C49 HfSi$_2$ (Cmcm, No. 63); PET-OMat-S (machine-learned potential) (remark: without LO-TO splitting); top optical phonon: 422 cm⁻¹
trigonal Sc$_2$GeSb$_2$Te$_7$ (P$\bar{3}$m1, No. 164), +1% biaxial strain in the (0001) plane; r2SCAN+rVV10 (remark: without LO-TO splitting); top optical phonon: 236 cm⁻¹